Computed values

According to PBE+D3, the (001) surface of rutile GeO2 [P42/mnm] (5.8 Å film) has an ionization potential (IP) of 8.06 eV.